compound	case	method	remark	thermochemical threshold at 0 K [eV]
the gas-phase ion-pair formation e⁻ + SeCl(SH) → SeCl⁺ + SH⁻ + e⁻	-	CCSD(T)//ωB97X-D3(BJ)	not checked against measurements	9.43
the gas-phase ion-pair formation e⁻ + IrMeF3 → IrF3⁻ + CH3⁺ + e⁻	-	r²SCAN-D4//ωB97X-D3(BJ)	not checked against measurements; a ground state's spin is unsure	9.69
reaction TiF3(NH3)(g) + e⁻ → TiF2(NH3)⁺(g) + F(g) + 2e⁻	-	ωB97M-V//ωB97X-D3(BJ)	not checked against measurements	12.54
electron-attachment-induced fragmentation of vapor-phase MoFCl4 into MoCl4⁻ and neutral F	-	CCSD(T)//ωB97X-D3(BJ)	not checked against measurements; some of this molecule's thresholds have a large triples correction	0.49
gas-phase dissociative ionization e⁻ + HMe-amd → CH3NCCH3⁺ + NHMe + 2 e⁻	parent molecule: N,N'-dimethylacetamidine	B2GP-PLYP-D3(BJ)//ωB97X-D3(BJ)	this method's mean absolute error is over its lab check's limit	9.33
the gas-phase dissociative ionization e⁻ + CHF2CHF2 → CHF2⁺ + CHF2 + 2 e⁻	parent molecule: 1,1,2,2-tetrafluoroethane	CCSD(T)//ωB97X-D3(BJ)	-	12.70
reaction AlH(NH2)2(g) + e⁻ → Al(NH2)2⁺(g) + H(g) + 2e⁻	-	PBE0-D3(BJ)//ωB97X-D3(BJ)	not checked against measurements	10.23
the gas-phase dissociative ionization e⁻ + TiCpH2 → TiCpH⁺ + H + 2 e⁻	-	r²SCAN-D4//ωB97X-D3(BJ)	not checked against measurements	8.99
gas-phase dissociative electron attachment e⁻ + SiF3(NEtMe) → SiF3 + NEtMe⁻	-	r²SCAN-D4//ωB97X-D3(BJ)	not checked against measurements	3.65
Mo(CO)(NH3)⁺ + CO + 2e⁻ channel in electron ionization of gas-phase Mo(CO)2(NH3)	-	ωB97M-V//ωB97X-D3(BJ)	not checked against measurements; unsure, as CCSD(T) disagrees; a ground state's spin is unsure	6.95
gas-phase dissociative electron attachment e⁻ + BH2(OSiMe3) → BH(OSiMe3)⁻ (rearranged) + H	-	PBE0-D3(BJ)//ωB97X-D3(BJ)	not checked against measurements	2.87
gas-phase dissociative electron attachment e⁻ + nBuOH → CH3CH2CH2CHOH + H⁻	parent molecule: 1-butanol	CCSD(T)//ωB97X-D3(BJ)	not checked against measurements	3.31
gas-phase dissociative electron attachment e⁻ + Te(iPr)F → TeF + iPr⁻	-	CCSD(T)//ωB97X-D3(BJ)	not checked against measurements	2.41
gas-phase dissociative ionization e⁻ + RhCp(CO)(NCMe) → RhCp(CO) + MeCN⁺ + 2 e⁻	NCMe: acetonitrile	ωB97M-V//ωB97X-D3(BJ)	not checked against measurements; a ground state's spin is unsure	13.12
gas-phase dissociative ionization e⁻ + ZrCl2(NMe2) → ZrCl2⁺ + NMe2 + 2 e⁻	-	B2GP-PLYP-D3(BJ)//ωB97X-D3(BJ)	not checked against measurements	11.47
gas-phase ion-pair formation e⁻ + Ir(allyl)(CO)2 → Ir(CO)2⁻ + allyl⁺ + e⁻	-	r²SCAN-D4//ωB97X-D3(BJ)	not checked against measurements	9.46
gas-phase dissociative ionization e⁻ + SiH2(NMe2)2 → SiH2(NMe2)⁺ + NMe2 + 2 e⁻	-	r²SCAN-D4//ωB97X-D3(BJ)	not checked against measurements	10.00
the gas-phase dissociative ionization e⁻ + RuO2Br → RuO2 + Br⁺ + 2 e⁻	-	r²SCAN-D4//ωB97X-D3(BJ)	not checked against measurements	15.22
NH2⁻ + Ta(NH2) fragmentation channel in DEA to gaseous Ta(NH2)2	-	r²SCAN-D4//ωB97X-D3(BJ)	not checked against measurements	3.75
dissociative (e,2e) reaction of gas-phase SnH2Cl leading to neutral SnHCl and the H⁺ ion	-	ωB97M-V//ωB97X-D3(BJ)	not checked against measurements	15.05
polar dissociation of an isolated RuClBr3 molecule to RuBr3⁺ and Cl⁻ by electron impact	-	ωB97M-V//ωB97X-D3(BJ)	not checked against measurements; a ground state's spin is unsure	8.18
gas-phase dissociative electron attachment e⁻ + GaHMe2 → GaHMe⁻ + CH3	-	ωB97M-V//ωB97X-D3(BJ)	not checked against measurements	2.20
dissociative (e,2e) reaction of gas-phase GeCl2Br2 leading to neutral GeClBr2 and the Cl⁺ ion	-	ωB97M-V//ωB97X-D3(BJ)	not checked against measurements	16.66
MnF + O⁻ channel of DEA to gaseous MnOF	-	CCSD(T)//ωB97X-D3(BJ)	not checked against measurements	2.57